Relaxed structures from a DFT study of interstitial N near the interface of SiO2 on Si3N4

They can include metastable forms and reference structures, such as a clean host or a free molecule. Learned potentials proposed many of the starting structures, and made any amorphous part.

A periodic cell (H11N82O75Si97, charge +3), relaxed in r2SCAN:
265
Lattice="11.3 0 0 0 11.3 0 0.0291 0.0511 25.4063" pbc="T T T"
O 8.427 8.849 0.001
O 6.302 10.159 0.128
Si 6.871 8.64 0.225
O 8.957 5.924 0.346
N 1.791 6.493 0.334
Si 3.213 9.745 0.284
O 10.503 10.612 0.289
N 10.719 7.888 0.414
Si 9.635 2.303 0.738
N 0.077 4.49 0.755
O 4.98 5.937 0.792
N 4.179 8.377 0.814
N 1.668 9.286 0.863
Si 1.252 2.042 1.101
Si 6.133 4.828 1.058
N 3.767 11.163 1.081
N 8.295 3.13 1.282
O 11.099 3.09 1.302
Si 3.52 3.869 1.285
Si 9.933 6.692 1.345
Si 5.504 10.925 1.264
N 6.267 1.051 1.607
O 2.64 2.549 1.691
N 5.114 3.533 1.704
N 9.283 0.914 1.808
N 6.628 7.982 1.826
Si 10.626 11.135 1.838
N 11.197 5.373 1.887
Si 1.639 6.183 1.955
Si 7.765 1.61 2.065
N 0.671 0.914 2.191
N 2.745 4.967 2.34
N 7.109 5.301 2.432
Si 5.026 8.43 2.363
Si 1.298 9.212 2.547
Si 5.514 2.17 2.712
Si 8.017 3.908 2.803
N 10.979 9.797 2.834
N 5.205 10.067 2.793
Si 7.386 6.942 2.935
N 9.163 7.105 2.884
H 10.257 9.093 2.947
Si 3.76 11.025 2.874
N 1.442 7.539 3.05
N 7.076 2.558 3.406
H 3.713 6.803 3.445
Si 10.99 4.566 3.512
N 2.379 10.183 3.495
N 4.31 1.274 3.626
N 9.484 3.839 3.737
N 4.413 7.488 3.689
N 0.91 3.417 3.764
Si 0.721 1.684 3.851
Si 2.417 4.239 3.854
H 9.718 1.826 4.059
N 10.471 1.276 4.439
N 11.174 5.99 4.548
Si 9.667 6.725 4.523
N 6.851 7.354 4.594
N 2.433 5.667 4.733
Si 1.366 6.918 4.713
N 1.971 1.13 4.904
N 3.452 3.519 5.004
Si 3.544 1.852 5.109
Si 1.9 10.701 5.088
H 7.405 2.443 5.211
N 8.48 5.55 5.155
Si 5.253 7.183 5.156
Si 9.03 3.983 5.457
N 0.332 10.39 5.657
Si 10.285 0.29 5.766
N 9.298 7.775 5.841
N 8.061 2.689 5.964
Si 3.316 4.98 5.975
N 4.88 5.657 6.024
Si 7.811 6.849 5.951
N 1.841 7.695 6.206
N 3.084 10.132 6.225
N 8.925 10.674 6.275
H 10.908 4.943 6.367
H 5.563 10.633 6.427
N 10.208 4.264 6.638
N 5.062 8.237 6.566
N 4.193 1.516 6.683
Si 3.345 8.521 6.792
Si 9.313 9.081 6.9
Si 4.295 11.115 6.975
N 10.758 0.856 7.281
N 2.268 5.166 7.369
Si 5.804 5.256 7.448
N 7.019 6.541 7.413
Si 0.377 10.633 7.365
Si 7.463 2.475 7.56
N 6.062 3.531 7.648
Si 1.809 6.79 7.744
N 7.711 9.145 7.743
Si 7.988 10.886 7.756
N 6.806 0.854 7.925
Si 6.351 8.118 7.893
N 10.766 9.295 7.953
N 1.638 0.199 8.148
Si 4.67 2.538 8.095
N 0.568 3.162 8.281
Si 10.233 3.801 8.266
N 3.16 7.692 8.323
Si 0.531 1.482 8.41
N 8.923 2.712 8.507
Si 1.96 4.069 8.646
N 4.22 10.827 8.697
N 4.895 5.54 8.845
N 3.256 3.077 8.877
N 0.568 6.949 8.934
N 8.885 11.173 9.197
Si 5.663 0.358 9.252
Si 0.234 8.604 9.31
Si 2.606 10.967 9.444
Si 4.298 7.009 9.462
N 5.62 8.138 9.476
Si 9.395 1.479 9.617
N 10.198 4.877 9.587
H 5.233 4.964 9.61
N 5.095 1.851 9.707
N 1.703 9.53 9.863
N 11.089 1.27 9.964
H 9.351 4.851 10.139
N 1.695 4.83 10.168
Si 0.233 5.744 10.217
N 6.479 10.632 10.291
Si 3.57 2.297 10.433
N 2.41 0.993 10.666
Si 8.053 11.174 10.704
N 10.909 8.688 10.9
Si 5.868 9.134 10.866
N 8.43 1.578 11
N 3.848 6.491 11.037
H 8.786 7.072 11.044
Si 0.647 0.867 11.395
Si 2.917 5.014 11.371
Si 1.185 9.203 11.483
N 3.671 3.479 11.71
N 11.157 6.268 11.838
Si 9.954 7.555 11.791
O 7.048 8.738 11.937
N 4.458 9.18 11.905
N 8.709 10.752 12.247
Si 3.766 7.638 12.331
N 0.966 10.678 12.271
N 2.034 8.001 12.399
Si 9.085 1.171 12.52
N 10.787 1.603 12.593
O 2.214 5.406 12.789
O 5.609 4.75 12.92
Si 1.142 6.609 12.955
Si 7.436 9.932 13.022
N 6.09 11.065 13.028
Si 4.542 3.544 13.267
N 9.61 8.175 13.342
Si 4.607 10.256 13.316
O 3.26 11.138 13.529
O 5.418 2.241 13.573
H 10.222 8.949 13.585
O 8.047 1.629 13.697
N 4.662 7.058 13.751
Si 1.7 10.753 13.824
Si 6.023 5.958 13.919
O 7.462 6.761 13.888
Si 6.507 1.147 13.971
Si 0.124 1.906 14.141
O 1.241 3.062 14.147
O 0.817 6.885 14.521
Si 8.412 7.937 14.55
O 0.883 0.556 14.627
O 3.62 3.756 14.617
O 1.524 9.412 14.665
N 7.549 9.435 14.666
N 4.849 9.539 14.89
O 10.273 2.242 15.195
O 6.202 5.157 15.322
Si 4.513 7.906 15.26
Si 2.26 3.288 15.412
O 6.372 0.528 15.477
Si 1.519 8.017 15.475
Si 6.275 10.193 15.663
O 3.042 7.616 15.832
O 9.121 7.775 15.98
O 2.429 1.867 16.227
O 5.645 7.399 16.321
O 1.52 4.362 16.423
Si 6.337 5.963 16.722
Si 10.237 2.018 16.798
O 10.511 5.797 16.821
O 0.802 8.248 16.886
O 8.737 1.574 17.123
O 0.075 0.971 17.24
Si 9.31 6.784 17.249
O 7.831 6.095 17.334
O 6.116 9.951 17.257
Si 1.681 0.908 17.366
Si 0.221 4.67 17.394
O 1.964 10.585 17.464
O 10.587 3.375 17.569
O 5.459 5.138 17.752
Si 1.206 9.275 18.095
O 4.662 2.805 18.393
Si 7.961 1.795 18.516
O 7.265 3.257 18.58
Si 5.807 10.783 18.629
O 6.828 0.7 18.679
O 2.237 1.593 18.728
Si 5.791 3.914 18.741
O 9.674 7.508 18.666
O 11.079 9.728 18.722
O 4.354 0.173 18.77
O 0.647 5.12 18.874
Si 3.8 1.655 19.14
O 2.088 8.423 19.185
Si 9.973 8.859 19.53
O 9.051 1.496 19.669
O 8.552 9.584 19.768
O 6.013 9.85 19.942
O 5.735 4.623 20.189
O 3.826 6.567 20.199
Si 0.734 5 20.478
Si 2.499 7.484 20.458
O 3.887 2.105 20.693
O 1.803 3.817 20.767
Si 7.36 9.865 20.843
O 1.305 6.465 20.927
O 10.611 8.768 21.038
Si 4.823 5.616 21.074
Si 8.953 1.011 21.204
O 10.613 4.598 21.232
O 7.657 0.047 21.48
Si 3.118 3.25 21.523
O 10.231 0.101 21.609
O 2.882 8.472 21.706
O 8.924 2.437 21.991
O 3.977 4.554 21.977
O 5.767 6.546 21.987
O 7.258 8.745 22.018
Si 10.83 9.989 22.102
Si 9.996 3.594 22.376
O 1.104 10.292 22.38
Si 6.795 7.429 22.843
O 2.641 2.485 22.86
O 11.248 2.74 22.931
Si 2.183 9.226 22.93
O 8.087 6.525 23.257
O 10.106 9.472 23.467
Si 1.352 3.041 23.611
O 1.451 4.712 23.64
O 9.303 4.34 23.66
O 1.271 8.156 23.772
O 3.673 6.583 23.997
O 3.213 9.836 24.052
Si 8.308 5.381 24.379
N 6.119 7.794 24.393
Si 2.53 5.536 24.523
H 9.883 1.986 24.758
O 1.304 2.079 24.938
O 6.91 4.783 25.001
Si 9.951 9.294 25.042
Si 4.707 7.186 25.117
O 3.316 4.259 25.158
Si 1.074 8.014 25.352

A periodic cell (H11N82O75Si97, net moment 1 μB), relaxed in r2SCAN:
265
Lattice="11.3 0 0 0 11.3 0 0.0291 0.0511 25.4063" pbc="T T T"
O 8.53 6.442 0.068
O 6.157 10.124 0.083
Si 6.885 8.668 0.202
N 10.63 8.002 0.306
Si 3.202 9.703 0.317
O 10.636 10.709 0.276
N 1.685 6.443 0.362
Si 9.636 2.211 0.643
O 5.058 5.908 0.769
N 4.161 8.327 0.825
O 11.111 2.842 0.879
N 1.665 9.231 0.889
Si 1.206 1.976 1.049
Si 6.177 4.762 1.048
Si 9.697 6.83 1.132
N 3.746 11.133 1.107
N 8.327 3.066 1.271
Si 3.53 3.823 1.328
Si 5.486 10.913 1.283
N 10.364 5.322 1.42
N 6.298 1.006 1.636
O 2.572 2.563 1.695
N 5.137 3.484 1.697
N 9.286 0.839 1.811
N 6.628 7.986 1.79
Si 10.67 11.141 1.884
Si 1.628 6.109 2.005
Si 7.808 1.581 2.083
N 0.169 5.151 2.145
N 0.749 0.859 2.239
N 2.849 4.968 2.385
N 7.183 5.282 2.374
Si 5.032 8.408 2.363
Si 1.304 9.162 2.583
Si 5.564 2.148 2.731
Si 8.14 3.902 2.764
N 9.133 7.22 2.821
N 10.985 9.755 2.828
N 5.2 10.041 2.801
Si 7.387 6.938 2.917
H 10.251 9.059 2.92
Si 3.753 11.002 2.898
N 1.456 7.504 3.088
N 7.123 2.561 3.402
H 3.711 6.784 3.438
N 2.399 10.127 3.529
N 4.335 1.256 3.634
Si 11.082 4.447 3.655
N 4.414 7.465 3.683
N 9.553 3.749 3.787
Si 0.794 1.607 3.871
N 1.003 3.316 3.913
Si 2.481 4.191 3.876
H 9.819 1.858 4.105
N 10.522 1.21 4.436
Si 9.67 6.717 4.426
N 11.164 5.963 4.633
N 6.835 7.375 4.559
Si 1.361 6.872 4.745
N 2.426 5.614 4.763
N 2.034 1.059 4.949
N 3.53 3.491 5.032
N 8.45 5.539 5.005
Si 3.583 1.821 5.131
Si 1.936 10.642 5.126
H 7.458 2.415 5.187
Si 5.263 7.188 5.154
Si 9.012 4.014 5.466
N 0.358 10.349 5.679
Si 10.313 0.252 5.771
N 9.301 7.745 5.795
Si 7.819 6.816 5.874
N 8.081 2.681 5.964
Si 3.345 4.956 5.991
N 4.898 5.647 6.024
N 1.876 7.655 6.229
N 3.107 10.083 6.268
N 8.943 10.638 6.266
H 5.584 10.624 6.435
H 10.645 5.203 6.491
N 5.097 8.235 6.567
N 4.218 1.482 6.71
N 10.068 4.404 6.724
Si 3.387 8.47 6.817
Si 9.324 9.035 6.869
Si 4.315 11.079 6.99
N 10.758 0.812 7.302
N 2.318 5.138 7.399
Si 5.833 5.236 7.426
N 7.058 6.508 7.367
Si 0.384 10.6 7.385
Si 7.487 2.447 7.551
N 6.083 3.505 7.652
N 7.738 9.112 7.742
Si 1.851 6.755 7.764
Si 8.018 10.851 7.754
N 6.832 0.826 7.927
Si 6.374 8.085 7.852
N 10.782 9.242 7.947
Si 4.694 2.516 8.1
N 1.655 0.183 8.151
N 0.583 3.143 8.236
Si 10.246 3.785 8.27
N 3.192 7.651 8.345
Si 0.548 1.473 8.393
N 8.948 2.674 8.505
Si 1.966 4.025 8.639
N 4.243 10.805 8.719
N 3.275 3.046 8.89
N 4.953 5.511 8.853
N 0.597 6.91 8.957
Si 5.693 0.341 9.247
N 8.919 11.126 9.194
Si 0.249 8.57 9.307
Si 4.335 6.979 9.449
Si 2.616 10.938 9.443
N 5.661 8.105 9.467
Si 9.431 1.432 9.589
N 10.23 4.817 9.637
H 5.327 4.95 9.611
N 5.123 1.831 9.721
N 1.704 9.519 9.871
N 11.116 1.26 9.965
N 1.717 4.786 10.18
H 9.395 4.769 10.203
Si 0.259 5.704 10.23
N 6.504 10.614 10.297
Si 3.59 2.267 10.431
N 2.436 0.964 10.682
Si 8.088 11.146 10.68
Si 5.892 9.112 10.842
N 10.909 8.66 10.897
N 8.459 1.552 10.979
N 3.88 6.472 11.039
H 8.803 7.019 11.071
Si 0.669 0.849 11.372
Si 2.941 4.999 11.358
Si 1.178 9.196 11.471
N 3.69 3.458 11.719
Si 9.983 7.52 11.788
N 11.18 6.231 11.861
O 7.057 8.727 11.945
N 4.481 9.169 11.9
N 8.729 10.738 12.245
Si 3.775 7.633 12.313
N 0.949 10.663 12.279
N 2.048 7.999 12.402
Si 9.1 1.157 12.494
N 10.801 1.593 12.592
O 2.25 5.4 12.788
O 5.621 4.747 12.94
Si 1.17 6.599 12.947
Si 7.444 9.939 13.006
N 6.1 11.073 13.021
Si 4.544 3.542 13.263
N 9.634 8.153 13.341
Si 4.62 10.255 13.299
H 10.204 8.972 13.533
O 3.273 11.142 13.502
O 5.426 2.251 13.607
O 8.059 1.635 13.672
N 4.664 7.062 13.756
Si 1.715 10.754 13.797
Si 6.019 5.972 13.923
O 7.471 6.757 13.91
Si 6.524 1.149 13.955
Si 0.128 1.897 14.131
O 1.196 3.101 14.19
O 0.86 6.875 14.527
Si 8.422 7.955 14.534
O 0.935 0.577 14.624
O 3.612 3.757 14.621
O 1.548 9.429 14.675
N 7.572 9.453 14.655
N 4.85 9.569 14.891
O 10.258 2.19 15.187
Si 4.527 7.94 15.241
O 6.195 5.176 15.337
Si 2.25 3.319 15.418
O 6.404 0.542 15.47
Si 1.547 8.026 15.462
Si 6.288 10.204 15.637
O 3.067 7.638 15.85
O 9.113 7.807 15.985
O 2.421 1.902 16.243
O 5.668 7.447 16.313
O 1.534 4.398 16.454
Si 6.339 6.009 16.714
Si 10.229 2.029 16.789
O 10.508 5.831 16.813
O 0.807 8.26 16.869
O 8.729 1.617 17.155
Si 9.306 6.819 17.245
O 0.066 0.996 17.262
O 7.832 6.118 17.34
O 6.154 9.997 17.252
Si 1.674 0.931 17.365
Si 0.211 4.703 17.393
O 10.578 3.404 17.524
O 1.95 10.609 17.464
O 5.441 5.218 17.756
Si 1.172 9.301 18.072
O 4.646 2.868 18.344
Si 7.95 1.873 18.538
O 7.237 3.329 18.575
Si 5.825 10.836 18.608
O 4.367 0.23 18.718
O 6.828 0.768 18.703
O 2.236 1.612 18.729
Si 5.76 3.983 18.732
O 9.667 7.536 18.669
O 11.034 9.766 18.666
O 0.561 5.143 18.895
Si 3.807 1.705 19.105
O 2.008 8.463 19.201
Si 9.958 8.902 19.518
O 9.024 1.626 19.712
O 8.533 9.62 19.747
O 6.013 9.93 19.944
O 3.693 6.55 20.105
O 5.684 4.691 20.18
Si 0.694 5.006 20.499
Si 2.416 7.502 20.459
O 3.919 2.175 20.645
O 1.803 3.846 20.7
Si 7.363 9.912 20.846
O 1.224 6.488 20.941
Si 4.723 5.68 21.027
O 10.615 8.84 21.015
Si 8.978 1.083 21.235
O 10.631 4.568 21.31
O 7.702 0.082 21.492
O 10.292 0.18 21.521
Si 3.098 3.286 21.486
O 2.846 8.454 21.711
O 5.551 6.747 21.884
O 3.928 4.603 21.953
O 7.242 8.773 21.992
O 8.944 2.473 22.078
Si 10.851 10.068 22.08
O 1.13 10.303 22.37
Si 10.03 3.612 22.514
O 2.628 2.469 22.771
Si 6.69 7.451 22.774
O 7.855 6.337 22.97
Si 2.17 9.209 22.964
O 11.25 2.712 23.067
O 10.07 9.634 23.424
Si 1.407 2.937 23.69
O 9.352 4.454 23.741
O 1.45 4.62 23.743
O 1.246 8.153 23.786
O 3.645 6.565 24.049
O 3.207 9.811 24.071
Si 8.173 5.436 24.289
N 6.128 7.793 24.361
Si 2.509 5.513 24.598
H 9.482 1.794 24.68
O 1.594 1.864 24.897
O 6.898 4.659 24.954
Si 9.952 9.466 25.018
Si 4.728 7.162 25.137
O 3.343 4.258 25.201
Si 1.01 7.993 25.376
O 8.418 9.213 25.381

A periodic cell (H11N82O75Si97, charge -1), relaxed in r2SCAN:
265
Lattice="11.3 0 0 0 11.3 0 0.0291 0.0511 25.4063" pbc="T T T"
O 8.502 6.494 0.09
O 6.15 10.116 0.099
Si 6.9 8.665 0.216
N 10.627 7.988 0.342
Si 3.197 9.698 0.328
O 10.651 10.707 0.279
N 1.725 6.454 0.361
Si 9.592 2.169 0.591
O 11.083 2.744 0.757
O 5.067 5.91 0.766
N 4.161 8.327 0.827
N 1.661 9.23 0.889
Si 1.203 1.98 1.04
Si 6.183 4.763 1.05
N 3.742 11.131 1.115
N 8.307 3.038 1.248
Si 9.724 6.743 1.173
Si 3.53 3.826 1.348
N 10.351 5.24 1.266
Si 5.483 10.905 1.299
N 6.295 0.994 1.659
O 2.558 2.574 1.711
N 5.144 3.478 1.693
N 9.272 0.817 1.802
N 6.623 7.99 1.802
Si 10.673 11.146 1.888
N 0.245 4.996 2.037
Si 1.59 6.03 1.986
Si 7.806 1.573 2.096
N 0.743 0.879 2.25
N 2.898 4.982 2.417
N 7.188 5.287 2.371
Si 5.025 8.403 2.366
Si 1.294 9.14 2.58
Si 5.573 2.154 2.737
Si 8.179 3.917 2.718
N 10.983 9.758 2.834
N 5.186 10.036 2.817
Si 7.398 6.945 2.921
N 9.123 7.248 2.856
H 10.246 9.059 2.899
Si 3.743 11.002 2.903
N 1.439 7.481 3.067
N 7.136 2.573 3.399
H 3.717 6.762 3.42
N 2.386 10.122 3.53
N 4.332 1.26 3.643
Si 11.093 4.477 3.567
N 4.401 7.459 3.684
N 9.566 3.758 3.765
Si 0.79 1.633 3.874
Si 2.472 4.202 3.886
N 0.996 3.333 3.954
H 9.817 1.872 4.104
N 10.516 1.22 4.439
Si 9.662 6.719 4.428
N 11.15 5.967 4.628
N 6.827 7.367 4.57
Si 1.342 6.869 4.721
N 2.417 5.622 4.783
N 2.027 1.062 4.955
N 3.525 3.496 5.049
N 8.447 5.531 5.023
Si 3.574 1.827 5.13
Si 5.253 7.185 5.15
Si 1.924 10.648 5.117
H 7.456 2.431 5.169
Si 9.03 4.005 5.437
N 0.349 10.356 5.684
Si 10.306 0.26 5.767
N 9.289 7.74 5.817
Si 7.814 6.805 5.88
N 8.08 2.683 5.954
Si 3.336 4.959 5.996
N 4.888 5.651 6.037
N 1.863 7.66 6.224
N 3.094 10.09 6.271
N 8.938 10.643 6.272
H 10.723 5.124 6.419
H 5.576 10.626 6.444
N 5.084 8.238 6.567
N 4.211 1.484 6.717
N 10.102 4.369 6.694
Si 3.373 8.472 6.806
Si 9.312 9.035 6.87
Si 4.303 11.082 6.99
N 10.749 0.817 7.308
N 2.312 5.145 7.413
Si 5.826 5.242 7.429
N 7.049 6.513 7.379
Si 0.375 10.605 7.384
Si 7.484 2.456 7.536
N 6.08 3.51 7.656
Si 1.84 6.764 7.754
Si 6.362 8.092 7.843
N 7.725 9.123 7.752
Si 8.011 10.857 7.75
N 6.827 0.834 7.929
N 10.773 9.252 7.957
Si 4.691 2.521 8.096
N 1.646 0.186 8.158
Si 10.248 3.788 8.249
N 0.585 3.143 8.252
N 3.18 7.659 8.344
Si 0.542 1.475 8.393
N 8.942 2.686 8.502
Si 1.963 4.03 8.643
N 4.238 10.811 8.724
N 3.274 3.054 8.895
N 4.945 5.515 8.86
N 0.595 6.919 8.965
Si 5.688 0.349 9.243
N 8.911 11.137 9.194
Si 0.246 8.577 9.307
Si 4.323 6.985 9.442
Si 2.612 10.942 9.443
N 5.648 8.113 9.467
Si 9.424 1.443 9.583
N 10.228 4.821 9.624
H 5.325 4.961 9.619
N 5.12 1.836 9.726
N 1.702 9.525 9.879
N 11.108 1.263 9.969
N 1.708 4.787 10.188
H 9.377 4.798 10.165
Si 0.253 5.709 10.224
N 6.496 10.624 10.303
Si 3.587 2.272 10.429
N 2.432 0.969 10.688
Si 8.08 11.157 10.676
Si 5.884 9.119 10.836
N 10.905 8.667 10.901
N 8.454 1.562 10.98
N 3.871 6.479 11.04
H 8.8 7.025 11.071
Si 0.667 0.855 11.369
Si 2.934 5.005 11.359
Si 1.173 9.202 11.472
N 3.685 3.464 11.723
Si 9.981 7.525 11.785
N 11.174 6.235 11.861
O 7.047 8.733 11.945
N 4.476 9.175 11.904
N 8.721 10.746 12.244
Si 3.769 7.638 12.311
N 0.943 10.668 12.284
N 2.042 8.007 12.409
Si 9.096 1.164 12.491
N 10.796 1.598 12.597
O 2.247 5.407 12.793
O 5.621 4.75 12.941
Si 1.164 6.605 12.947
Si 7.438 9.945 13.002
N 6.093 11.079 13.026
Si 4.539 3.547 13.262
N 9.632 8.159 13.34
Si 4.615 10.258 13.301
H 10.196 8.985 13.523
O 3.268 11.143 13.512
O 5.423 2.258 13.613
O 8.056 1.64 13.674
N 4.664 7.066 13.756
Si 1.708 10.757 13.799
Si 6.018 5.978 13.92
O 7.471 6.763 13.908
Si 6.521 1.154 13.957
Si 0.124 1.901 14.133
O 1.194 3.104 14.193
O 0.853 6.879 14.529
Si 8.421 7.962 14.532
O 0.932 0.581 14.629
O 3.61 3.763 14.624
O 1.537 9.435 14.682
N 7.571 9.458 14.653
N 4.849 9.572 14.894
O 10.259 2.196 15.194
Si 4.525 7.943 15.24
O 6.199 5.181 15.334
Si 2.248 3.322 15.421
O 6.402 0.546 15.472
Si 1.542 8.029 15.464
Si 6.288 10.208 15.637
O 3.064 7.641 15.846
O 9.114 7.81 15.982
O 2.422 1.904 16.244
O 5.662 7.447 16.315
O 1.532 4.399 16.458
Si 6.34 6.011 16.713
Si 10.233 2.031 16.795
O 10.504 5.831 16.812
O 0.811 8.259 16.876
O 8.735 1.615 17.159
Si 9.307 6.825 17.246
O 0.072 0.998 17.266
O 7.832 6.125 17.338
O 6.161 9.997 17.252
Si 1.68 0.93 17.368
Si 0.21 4.708 17.401
O 10.58 3.406 17.53
O 1.953 10.607 17.467
O 5.446 5.211 17.75
Si 1.18 9.297 18.084
O 4.658 2.864 18.335
Si 7.959 1.87 18.547
O 7.247 3.327 18.577
Si 5.833 10.835 18.611
O 4.374 0.227 18.712
O 6.832 0.77 18.699
O 2.247 1.611 18.728
Si 5.769 3.981 18.733
O 9.668 7.541 18.667
O 11.043 9.762 18.677
O 0.555 5.153 18.898
Si 3.819 1.704 19.103
O 2.024 8.461 19.205
Si 9.961 8.902 19.531
O 9.034 1.614 19.714
O 8.536 9.622 19.746
O 6.02 9.93 19.945
O 3.708 6.552 20.117
O 5.695 4.694 20.175
Si 0.709 5.005 20.505
Si 2.43 7.503 20.473
O 3.941 2.177 20.639
O 1.837 3.858 20.666
O 1.235 6.489 20.94
Si 7.37 9.912 20.854
Si 4.741 5.681 21.039
O 10.611 8.829 21.024
Si 8.992 1.078 21.245
O 10.657 4.553 21.316
O 7.704 0.087 21.489
O 10.293 0.16 21.528
Si 3.111 3.286 21.481
O 2.853 8.455 21.722
O 5.581 6.744 21.883
O 3.951 4.594 21.953
O 7.25 8.774 21.993
O 8.967 2.471 22.075
Si 10.852 10.051 22.104
O 1.134 10.292 22.367
Si 10.047 3.612 22.537
O 2.62 2.456 22.741
Si 6.708 7.451 22.794
O 7.88 6.352 22.99
Si 2.169 9.201 22.983
O 11.264 2.709 23.091
O 10.082 9.616 23.446
Si 1.43 2.937 23.703
O 9.348 4.459 23.731
O 1.489 4.619 23.717
O 1.24 8.149 23.794
O 3.665 6.558 24.037
O 3.207 9.812 24.077
Si 8.201 5.458 24.325
N 6.129 7.804 24.365
H 9.364 1.739 24.642
Si 2.522 5.516 24.605
O 1.675 1.871 24.901
O 6.914 4.667 24.956
Si 4.732 7.165 25.141
Si 9.963 9.446 25.051
O 3.347 4.259 25.217
Si 1.001 7.977 25.393
O 8.415 9.25 25.377
